Calculated properties

Within HSE06 (relaxed in HSE06), low-density amorphous InGaZnO4 (mass density 5.53 g/cm³) containing an H_i defect (remark: a learned potential made the glass; not checked against measurements; in r2SCAN it would probably ionise first at some sites) is found to have a standard deviation over sites of the lowest single-hop barrier (charge -1, H moves among the metals) of 0.44 eV.

The band of the O-H stretch of weakly hydrogen-bonded OH bonded to Si (one mode per cell) at the reacting site before the step O-H* + GaMe3 → O-GaMe2* + CH4 on alpha-cristobalite SiO2 (101) surface carrying 4.9 × 10¹⁴ single silanols/cm² (1.6 nm² cell) was studied in r2SCAN+rVV10 (remark: such values missed their lab check in r2SCAN+rVV10; rough for a hydrogen-bonded group), where its anharmonic wavenumber (Morse estimate) equals 3500 cm-1.

Within transition-state theory on r2SCAN+rVV10, the reaction O-H* + Hf(NMe2)4 → O-Hf(NMe2)3* + HNMe2 (Hf(NMe2)4 = tetrakis(dimethylamido)hafnium) at a full inhibitor layer of hexamethyldisilazane (bound by SiMe3(NHSiMe3) + H* → SiC3H9* + SiC3H11N; 2.5 per nm²), less one molecule per cell, on amorphous HfO2 with 6.7×10¹⁴ OH/cm² (1.19 nm² cell, gas at 10 Pa) (remark: not checked against measurements; from a constrained structure, not a true saddle; one patch of a glass that a learned potential made; the separated products may be too high; the top may be a constrained point on the way into the layer; with estimated vibrations) is found to have a log10 of the net rate per site in s⁻¹, ignoring competing reactions (150 °C) of 4.1, a log10 of the net rate per site in s⁻¹, ignoring competing reactions (250 °C) of 3.9 and a log10 of the net rate per site in s⁻¹, ignoring competing reactions (350 °C) of 3.0.

A C atom (bonded to 3 H and C; one of 2 alike) of intact adsorbed tricarbonyl(2,3-dimethylbutadiene)ruthenium on adsorbate-free Mo(110) (coverage 0.89 per nm²) was studied in r2SCAN ΔSCF on r2SCAN+rVV10 geometries (remark: its lab check passed, but had no case like this; at best metastable, as a reacted form is lower; a charge-transfer final state, so the main line may lie higher), where its core-level C 1s binding energy (from the Fermi level, calibrated to one measured line) equals 285.08 eV.

The reaction Si2H6 → SiH2(SiH3)* + H* (opening one of the surface's Si-Si bonds) on Si(100)-(2×1):H with one H per dimer atom (1.18 nm² cell, gas at 10 Pa) was studied in transition-state theory on r2SCAN+rVV10 (remark: this method missed its lab check on sticking probabilities; with estimated vibrations), where its log10 of the net rate per site in s⁻¹, ignoring competing reactions (150 °C) equals -22.4, its log10 of the net rate per site in s⁻¹, ignoring competing reactions (250 °C) equals -17.8, its log10 of the net rate per site in s⁻¹, ignoring competing reactions (350 °C) equals -14.7 and its log10 of the net rate per site in s⁻¹, ignoring competing reactions (450 °C) equals -12.4.

CH3CHCH* → CH3CCH* + H* on Al/Sc-terminated Al3Sc(111) was studied in RPBE//rev-vdW-DF2 (remark: not checked against measurements), where its reaction energy (each species adsorbed separately) equals -0.11 eV.

Within RPBE//r2SCAN+rVV10, the reaction C6H6 → C6H5* + H* (by C-H scission) on clean tungsten (110) surface (1.13 nm² cell) (remark: r2SCAN+rVV10 missed its lab check on barriers) is found to have an activation barrier (from the adsorbed state) of 0.89 eV and a transition-state energy (relative to the separated reactants) of -0.05 eV.

Within r2SCAN+rVV10, Ru(acac)3 adsorbed on Ru(0001), with a full layer of H in fcc hollows (coverage 0.63 per nm², intact) (remark: not checked against measurements) is found to have an adsorption energy (negative if bound) of -0.90 eV.

Within r2SCAN+rVV10 on rescaled r2SCAN geometries, an interstitial S atom in TiSi2 (#70) (most stable site, S takes a site of Si and pushes that atom out, S next to 5 Ti and 4 Si, host Si displaced off the lattice sites, S taken from S2 gas) (remark: not checked against measurements) is found to have a solution energy (without zero-point energy) of 1.48 eV and a solution energy (with zero-point energy from r2SCAN) of 1.50 eV.

Within PBE0-D3(BJ)/SMD//B3LYP-D4 with 12 explicit outer waters, [Ru(H2O)6]^3+ + C2H3N4^- <=> [Ru(C2H4N4)(OH)(H2O)4]^2+ + H2O (aqueous) (ligand, in any protonation state: 3-amino-1,2,4-triazole) (remark: the same calculation in ωB97M-V/SMD missed its lab check; the method's mean absolute error on like measurements is 2.2 log units) is found to have a log10 of the binding constant at 25 °C of 19.0.

NH3 on EtCp-precovered Ir(111) (1.9 EtCp/nm²) (1.61 nm² cell) was studied in optB88-vdW//rev-vdW-DF2 (remark: the same calculation in rev-vdW-DF2 missed its lab check on clean surfaces), where its adsorption energy (negative if bound) equals -0.94 eV.

Within PBE0-D3(BJ)//ωB97X-D3(BJ), the gas-phase dissociative ionization e⁻ + ZrCp(NH2)3 → ZrCp(NH2)2 + NH2⁺ + 2 e⁻ (remark: not checked against measurements) is found to have a thermochemical threshold energy at 0 K of 14.99 eV.